crystal	case	functional	remark	result
amorphous SiO2 with 4.1 OH per nm²	reaction O-H* + SiH3Me → O-SiH2Me* + H2 (SiH3Me = methylsilane), 1.45 nm² cell	r2SCAN+rVV10	one patch of a glass that a learned potential made; the slab has a lower form	lower limit of the transition-state imaginary frequency 870 1/cm; ΔZPE‡ relative to the separated reactants -0.09 eV
Si0.5Ge0.5(100)-(2×1), with one H on each dimer atom	etch step (*Ge)(*GeH)(*Si)Si(OH) + H2O(g) + H2O(g) → (*GeH)(*Si)Si(OH)2 + *GeH + H2O(g) (H2O breaking the Si-Ge back bond, with a second H2O as the proton's relay), at the Si that starts bonded to O at 1.66, Si at 2.36, Ge at 2.40 and Ge at 2.47 Å, whose 2.40 Å bond breaks, 1.22 nm² cell	r2SCAN+rVV10	one random arrangement of the alloy	TS imaginary frequency (lower bound) 773 1/cm